Computed values

Within DFT-LDA, a 2D slab of SnS2 (two stacked monolayers, same orientation, sulfur above deeper-lying sulfur) is found to have an E_vac − E_CBM of 5.42 eV.